DFT results

At the PBEsol ΔSCF on r2SCAN+rVV10 geometries level, a surface Hf atom (bonded to H and 6 O; 0.9 Å below the adsorbate-free surface's top heavy atom) beside intact adsorbed SiH(NMe2)3 on pristine (-111) facet of m-HfO2 (coverage = 0.76/nm2) (remark: its lab check passed, but had no case like this; less sure for a transition metal in a compound) shows a Hf 4f7/2 binding energy shift relative to the substrate peak of -0.32 eV.
According to r2SCAN ΔSCF on r2SCAN+rVV10 geometries, a C atom (bonded to 3 H and Ga; one of 2 alike) of intact adsorbed GaMe2Cl on (101) face of alpha-cristobalite SiO2 carrying 4.9 hydroxyls per square nanometre as single silanols (coverage = 0.61/nm2) (remark: not checked against measurements) has a core-level C 1s binding-energy shift (relative to C bonded to 3 H and Ga in gaseous GaMe2Cl) of -0.90 eV, an initial-state part of the C 1s shift (relative to C bonded to 3 H and Ga in gaseous GaMe2Cl) of -0.31 eV and a final-state (screening) part of the C 1s shift (relative to C bonded to 3 H and Ga in gaseous GaMe2Cl) of -0.59 eV.